bare (111)-oriented copper surface, Cl atom (bonded to Mo, and to 2 Cu of the surface; one of 2 alike) of intact adsorbed MoCl5, coverage 1.14 per nm² / r2SCAN ΔSCF on r2SCAN+rVV10 geometries (remark: its lab check passed, but had no case like this; may include a change of magnetic state) / core-level Cl 2p3/2 binding energy (from the Fermi level, calibrated to one measured line): 198.45 eV
SiO₂(101) (α-cristobalite, single SiOH: 4.9 nm⁻²), Cl atom (bonded to Sn; 4.5 Å above the adsorbate-free surface's top heavy atom) of intact adsorbed SnCl4, coverage 0.61 per nm² / PBEsol ΔSCF on r2SCAN+rVV10 geometries (remark: its lab check passed, but had no case like this) / core-level Cl 2p3/2 binding energy (from the vacuum level of the adsorbate-free surface, calibrated to one measured line): 204.71 eV
bare Ru(0001), Cl atom (bonded to Nb, and to Ru of the surface; one of 2 alike) of intact adsorbed NbCl5, coverage 0.99 per nm² / r2SCAN ΔSCF on r2SCAN+rVV10 geometries (remark: its lab check passed, but had no case like this) / core-level Cl 2p3/2 binding energy (from the Fermi level, calibrated to one measured line): 198.79 eV
amorphous Al₂O₃ surface with OH at an areal density of 7.2 nm⁻², Cl atom (bonded to Zr, and to Al of the surface) of intact adsorbed ZrCl4, coverage 0.90 per nm² / r2SCAN ΔSCF on r2SCAN+rVV10 geometries (remark: its lab check passed, but had no case like this; one small patch, and a learned potential made the glass; the surface is metastable, as it has a lower form; a bond of the surface opens) / core-level Cl 2p3/2 binding energy (from the vacuum level of the adsorbate-free surface, calibrated to one measured line): 203.65 eV